Simulation summary

| crystal | symmetry | system | functional | remark | result | experiment |
|---|---|---|---|---|---|---|
| InTl2Na3O6 | C2/m | - | LDA | - | CBM effective mass 0.24 m₀ | - |
| SrBaCl4 | P4/mmm | 1 + 1 superlattice | PBEsol | - | ΔE_f -2.6 eV atom⁻¹ | - |
| In5PAs4 | I-4m2 | +1.2% biaxial strain in the (001) plane | r2SCAN | - | lowest q = 0 optical phonon frequency ν_opt (minus sign if imaginary) 45.90 1/cm | - |
| MgSO4 | I41/amd | - | HSEsol | - | calculated energy gap 7.9 eV | - |
| PdCo3C | Pm-3m | - | HISS | - | mean atomic volume 12 Å³ per atom | - |
| Y2MgSiN4 | I-42m | - | r2SCAN+D3(BJ)-ATM | - | lowest q = 0 optical phonon frequency ν_opt (minus sign if imaginary) 170.5 1/cm; ε_∞ (isotropic average) 5.575; directionally averaged long-wavelength refractive index 2.361; birefringence (n_e − n_o) 0.072 | - |
| Y2H2O2SeS | Pm | - | r2SCAN+D3(BJ)-ATM | doubtful | hole effective mass (harmonic mean over directions) 1.000 m₀ | - |
| Ta2LuLaO8 | C2 | - | r2SCAN | - | mean atomic volume 13 Å³ per atom | - |
| Ga4BAs4Sb | R3m | - | PBEsol | - | mean atomic volume 22 Å³ per atom | - |
| PtBe5 | F-43m | +2.25% shear strain between [001] and [110] | SevenNet-l3i5 (machine-learned potential) | - | strain energy E_s 1.233 meV atom⁻¹; shear stress 1.974 GPa | - |
| Cd7S2Se3Te2 | R3m | - | r2SCAN | - | ΔE_f -0.7 eV atom⁻¹ | - |
| TaRbSCl4 | C2 | - | PBEsol | - | shortest Cl nearest-neighbour distance 2.359 Å; longest Cl bond length in the first coordination shell 2.366 Å | - |
| β-beryllia | - | - | SevenNet-0 (machine-learned potential) | - | ΔE_f -2.8 eV atom⁻¹ | BeO (bromellite, P63mc): formation enthalpy -609.4 kJ/mol, or -3.158 eV/atom (298.15 K) |
| PtSnTiS6 | R3 | at 4 GPa | r2SCAN+D3(BJ)+SOC | - | mean atomic volume 19 Å³ per atom | - |
| Mg2Sb2Se3SI2 | Cm | - | r2SCAN | - | CBM effective mass 0.37 m₀ | - |
| IrPt3 | Cmmm | - | vdW-DF3-opt2 | - | density of states N(E) averaged over approximately E_F ± 0.2 eV 1.611 states/eV per atom; ⟨v_F⟩ 3.409 10⁵ m/s | - |